Calculated properties

Formula; Symmetry; System; Theory; Average volume per atom [Å³ per atom]
RaMnSO6; P312; at 6 GPa; r²SCAN; 13